crystal & space group & case & lab value & functional & remark & result \\
\hline
NiAs-type titanium arsenide & P6_3/mmc & ε_biax = +1.6% in the (0001) plane & - & PET-MAD-S 1.6 (machine-learned potential) & - & volume 18.1 Å3/atom \\
In2Ga2SbAs3 & Pm & - & - & PET-OMat-S (machine-learned potential) & without LO-TO splitting & highest optical phonon frequency at Γ 237 cm⁻¹ \\
Ni2CrBiO6 & Ama2 & - & - & PBE+U & - & formation energy per atom -1.50 eV per atom \\
SrCaO2 & R-3m & at 2 GPa & - & HSE06@PBE & - & calculated E_gap 5.21 eV \\
TaZr2C & P6_3/mmc & - & - & PET-OMat-S (machine-learned potential) & - & formation energy per atom -0.35 eV per atom \\
PtHfS4 & P2/m & ε_biax = +2.4% in the (100) plane & - & GW (G₀W₀@LDA) & - & calculated smallest valence-to-conduction band gap at the same k-point 1.599 eV \\
GaInPAs & P-4m2 & ε_biax = +1.5% in the (001) plane & - & PBEsol & - & cell length a 4.130 Å; lattice parameter c 11.40 Å; calculated density 4.960 g/cc; nearest-neighbor distance averaged over all atoms 2.481 Å; minimum distance from Ga to its nearest neighbors 2.419 Å; longest Ga–neighbour distance in the first coordination sphere 2.476 Å \\
Ag2HN & R3m & - & - & PBE & - & volume 13.8 Å3/atom \\
Ti2ZrPb3O9 & Pmm2 & ε_biax = +3% in the (010) plane & - & PET-OMat-S (machine-learned potential) & - & volume 14.9 Å3/atom \\
Ge8S3Se2Te3 & C2/m & - & - & PBEsol & - & formation energy per atom -0.18 eV per atom \\
Cu3Co5 & P-6m2 & ε_biax = +1.2% in the (0001) plane & - & SevenNet-l3i5 (machine-learned potential) & - & volume 11.4 Å3/atom \\
rocksalt indium nitride & - & - & InN (P63mc): Debye temperature 660 K (calorimetric, fit over narrow temperature range, heat capacity Debye fit) & LAK & - & Poisson's ratio (Hill) 0.256; polycrystalline P-wave velocity 6.093 km s⁻¹; S-wave velocity of the polycrystalline material 3.491 km s⁻¹; Debye temperature derived from elastic moduli 490.7 K \\